{"formula": "LiLuO2", "sg": "I41/amd, No. 141", "xc": "PBE", "theoretical energy gap [eV]": 3.86}
{"formula": "RbSnCl3", "sg": "Cmcm", "xc": "r2SCAN+rVV10 with independent particles and HSE06's gap", "electronic contribution to the relative permittivity at the independent-particle level": 3.90, "Abbe number (ν_d)": 12.8, "variation of the optical absorption onset with polarisation [eV]": 0.70, "maximum theoretical power conversion efficiency (PCE) of a solar absorber layer 500 nm thick [%]": 1.8, "abs. coeff. (589 nm) [per μm]": 0.00}